Calculated properties

Crystal  Symmetry  Case  Functional  Bulk modulus [GPa]  experiment
CaSnO₂  P4mm, no. 99  -  PBEsol  34  -
Tl₄As₃  R3̄m, no. 166  -  PET-OMat-S (machine-learned potential)  31  -
Al3P2As  Pmm2  -  GFN1-xTB (tight binding)  70  -
zinc metastannate  R32, no. 155  geometry optimized from trigonal R32  PBEsol  170  -
Li7NbO6  R3  -  PBEsol  98  -
cubic lutetium dihydride  -  -  PET-OMat-S (machine-learned potential)  88  -
ZrAg  R3̄m, no. 166  -  PBEsol  104  -
hexagonal tungsten trioxide  P6/mmm, no. 191  -  PET-MAD-S 1.6 (machine-learned potential)  170  WO3 (P21/c): bulk modulus = 27 GPa
zinc-blende indium nitride  -  -  PBE  124  InN (wurtzite, P63mc): bulk modulus = 139 GPa (from measured elastic constants)
Mg₂CdZn₃O₆  Cm, no. 8  -  MACE-MPA-0+D3(BJ) (machine-learned potential)  122  -
face-centered cubic aluminum  -  -  PBEsol  83  bulk modulus = 75.5 GPa (293 K)
Ti₂NiCu  P2₁/m, no. 11  -  EAM (force field)  114  -